Simulation summary

* MgZn3S2Se2 [Fmm2]: PET-OMAD-S (machine-learned potential) E_form -0.88 eV/atom
* In4PAsBiSb [Pm]: PET-MAD-S 1.6+D3(BJ) (machine-learned potential) E_form -0.20 eV/atom
* Hg2Mg5S4Se3 [R3m]: PET-OMAD-S (machine-learned potential) E_form -0.99 eV/atom
* Ta5WCr4 [P4/mmm]: MACE-MPA-0 (machine-learned potential) E_form -0.03 eV/atom